{"formula": "LuCr4Al8", "sg": "I4/mmm", "case": "neutral Cr-on-Al antisite (14-fold site), 26-atom cell", "xc": "mBEEF", "remark": "doubtful: the cells may be in different spin or electronic states, so their differences needn't come from the stated change", "electron spin polarization in an energy window around EF [%]": 2.00, "total spin magnetic moment of the cell [μB]": 1.288}
{"formula": "CaInAlF6", "sg": "P312", "xc": "HSE06", "calculated largest gap near EF [eV]": 5.246, "calculated highest occupied to lowest unoccupied eigenvalue gap [eV]": 5.246}
{"formula": "CrTiCN", "sg": "P-1", "xc": "PBEsol", "unit-cell parameter a [Å]": 2.938, "b [Å]": 5.016, "length of lattice vector c [Å]": 5.160}
{"formula": "BiSeBr", "case": "neutral Br vacancy in a sheet, 36-atom cell, from the pure elements", "xc": "PBEsol", "formation energy [eV]": 2.14}
{"formula": "(1 1 0) tetragonal Co2Ni surface", "sg": "I4/mmm", "case": "3.4 Å thin film", "xc": "PBEsol", "magnetic moment [μB per atom]": 1.45}
{"formula": "(1 0 0) tetragonal VNi2Ga surface", "sg": "I4/mmm", "case": "5.9 Å thin film", "xc": "MGGAC", "vacuum work function [eV]": 4.72}
{"formula": "triclinic AlGa2Se3", "sg": "P-1", "xc": "r²SCAN+D3(BJ)", "average distance between Al and its 4 nearest neighbours [Å]": 2.434}
{"formula": "FeAs4", "sg": "C2/m", "xc": "HSE06", "calculated bandgap [eV]": 0.68}